Task: estimate the WC result for a sheet of Ge4H.
Answer: electron affinity 3.90 eV

Task: estimate the HSE06@PBE result for the (100) surface of CsLiBr2 in P4/nmm (7.8 Å film).
Answer: electron affinity 1.54 eV

Task: estimate the HSE06@PBE result for a sheet of PbSnO2 in P21/m (1 layer).
Answer: electron affinity 1.93 eV

Q: What does r2SCAN give for a (112̄0) slab of Al₂InN₃ in P3m1 (4.9 Å slab)?
A: The electron affinity is 4.00 eV.

Task: estimate the HSE06 result for the Cd_{In} defect in a sheet of ordered In₀.₅Ga₀.₅Se (substituted fraction x = 1/9) (remark: doubtful).
Answer: electron affinity 5.71 eV

Task: estimate the PBE result for a (101̄0) slab of SeSn₃Te₂ in P3̄m1 (7.6 Å slab).
Answer: electron affinity 4.09 eV

Q: What does r2SCAN give for the (010) surface of Ga3AlAs2P2 in Cm (5.9 Å film)?
A: The electron affinity is 4.90 eV.

Task: estimate the LDA result for a sheet of γ-GaSe in R3m (2 layers).
Answer: electron affinity 4.39 eV
Experiment gives GaSe (phase not stated) an electron affinity of 3.35 eV.

Q: What does PBE+U give for a (010) slab of magnesium metavanadate in C2/m (5.2 Å slab)?
A: The electron affinity is 4.62 eV.

Q: What does PBEsol give for a (101) slab of InRbTe₂ in I4/mcm (5.6 Å slab)?
A: The electron affinity is 2.54 eV.

Task: estimate the LDA result for a 2D form of molybdenum disulphide.
Answer: electron affinity 4.28 eV

Q: What does HSE06@PBE give for a (112̄0) slab of PbSeSnTe in R3m (6.7 Å slab)?
A: The electron affinity is 3.88 eV.

Q: What does PBE give for a (112̄0) slab of Ca₂ClSb in P3m1 (9.2 Å slab)?
A: The electron affinity is 2.70 eV.

Q: What does PBEsol give for a (001) slab of scheelite lanthanum niobate (11.5 Å slab)?
A: The electron affinity is 3.02 eV.

Q: What does PBE+D3(BJ) give for a 2D form of ordered GaTe₀.₅Se₀.₅ in P6₃mc (3-layer-thick film) (remark: doubtful)?
A: The electron affinity is 3.85 eV.

Task: estimate the PBE+D3 result for a 2D form of BiSbSeTe₂ in C2/m (3-layer-thick film).
Answer: electron affinity 4.54 eV